Calculated properties

r²SCAN predicts that ScAlGe in Cmcm has a ρ of 4.48 g/cm3, a formation energy ΔEcp relative to the most competing phases of -23 meV per atom, a cohesion energy of 4.47 eV per atom and a density of states at the Fermi level of 0.31 per eV per atom.
r²SCAN predicts that Hg3IrO6 in R-3 has a ρ of 9.80 g/cm3, a formation energy ΔEcp relative to the most competing phases of 78 meV per atom and a cohesion energy of 3.03 eV per atom.
r²SCAN+rVV10 predicts that KNaZn2As2 in P-3m1 has a ρ of 4.06 g/cm3, a formation energy ΔEcp relative to the most competing phases of 3 meV per atom and a cohesion energy of 2.48 eV per atom.
r²SCAN+rVV10 predicts that CsRbCdSiSe4 in I222 has a ρ of 4.66 g/cm3, a formation energy ΔEcp relative to the most competing phases of 21 meV per atom and a cohesion energy of 3.36 eV per atom.
r²SCAN+rVV10 predicts that KLiMgSiS4 in Pca2_1 has a ρ of 2.14 g/cm3 and a cohesion energy of 4.03 eV per atom.
r²SCAN+rVV10 predicts that Bi4Te3S3 in R3m has a ρ of 7.20 g/cm3, a formation energy ΔEcp relative to the most competing phases of 14 meV per atom and a cohesion energy of 3.05 eV per atom.
r²SCAN+rVV10 predicts that Mg3ZnSb4 in P2_1 has a ρ of 4.79 g/cm3, a formation energy ΔEcp relative to the most competing phases of 51 meV per atom and a cohesion energy of 2.57 eV per atom.
r²SCAN predicts that LaMgZnNbN4 in Cc has a ρ of 5.41 g/cm3, a formation energy ΔEcp relative to the most competing phases of 107 meV per atom and a cohesion energy of 5.10 eV per atom.
r²SCAN predicts that SrLuNiH5 in P2_1/m has a ρ of 6.29 g/cm3, a formation energy ΔEcp relative to the most competing phases of 37 meV per atom and a cohesion energy of 3.37 eV per atom.
r²SCAN+rVV10 predicts that 4H-tin(IV) sulfide has a ρ of 4.38 g/cm3, a formation energy ΔEcp relative to the most competing phases of -86 meV per atom and a cohesion energy of 3.73 eV per atom. In the lab, SnS2 (P-3m1) shows a density of 4.49 g/cm³ and a cohesive energy of 3.49 eV per atom (heats of formation).
r²SCAN predicts that SnGeO4 in I4_1/a has a ρ of 6.83 g/cm3, a formation energy ΔEcp relative to the most competing phases of 120 meV per atom and a cohesion energy of 4.81 eV per atom.
r²SCAN+U gives BaLu2MnO5 in Pnma a ρ of 8.44 g/cm3 and a formation energy ΔEcp relative to the most competing phases of 23 meV per atom.
r²SCAN gives Mg2Zr7O16 in P-1 a ρ of 5.35 g/cm3, a formation energy ΔEcp relative to the most competing phases of 75 meV per atom and a cohesion energy of 7.08 eV per atom.
r²SCAN gives BaAuSbTe3 in P2_1/c a ρ of 6.98 g/cm3, a formation energy ΔEcp relative to the most competing phases of 53 meV per atom and a cohesion energy of 3.21 eV per atom.
r²SCAN predicts that HfNb5Mo6 in P4/mmm has a ρ of 9.91 g/cm3, a formation energy ΔEcp relative to the most competing phases of 52 meV per atom, a cohesion energy of 6.10 eV per atom and a density of states at the Fermi level of 0.78 per eV per atom.
vdW-DF3-opt2 predicts that hafnium pentatelluride (HfTe5) in Cmcm has a ρ of 6.84 g/cm3, a formation energy ΔEcp relative to the most competing phases of -1 meV per atom and a density of states at the Fermi level of 0.08 per eV per atom. When HfTe5 (Cmcm) is measured, the density is 6.858 g/cm³ (X-ray lattice constants).
r²SCAN+rVV10 predicts that LaBiO4 in C2/c has a ρ of 7.93 g/cm3, a formation energy ΔEcp relative to the most competing phases of 40 meV per atom and a cohesion energy of 5.22 eV per atom.
r²SCANh gives Sm4Si2O7Te3 in I4_1/amd a ρ of 6.84 g/cm3 and a formation energy ΔEcp relative to the most competing phases of 57 meV per atom.
PBEsol gives Mg4Ti2O3N3 in P-3m1 a ρ of 4.15 g/cm3, a formation energy ΔEcp relative to the most competing phases of 2 meV per atom and a density of states at the Fermi level of 0.12 per eV per atom.
r²SCAN predicts that Mg7CrS8 in I4/mmm has a ρ of 2.85 g/cm3, a formation energy ΔEcp relative to the most competing phases of 22 meV per atom and a cohesion energy of 3.99 eV per atom.
vdW-DF-cx gives ScSbSe3 in R3m a ρ of 5.38 g/cm3 and a formation energy ΔEcp relative to the most competing phases of 28 meV per atom.
r²SCAN gives Zr4BeSiB6 in P-6m2 a ρ of 5.71 g/cm3, a cohesion energy of 6.51 eV per atom and a density of states at the Fermi level of 0.117 per eV per atom.
r²SCAN predicts that CdZnO2 in Pmn21 has a ρ of 6.34 g/cm3, a formation energy ΔEcp relative to the most competing phases of 59 meV per atom and a cohesion energy of 3.44 eV per atom.
r²SCAN predicts that Cu3Sb in P63/mmc has a ρ of 8.90 g/cm3, a formation energy ΔEcp relative to the most competing phases of 89 meV per atom, a cohesion energy of 3.47 eV per atom and a density of states at the Fermi level of 0.24 per eV per atom.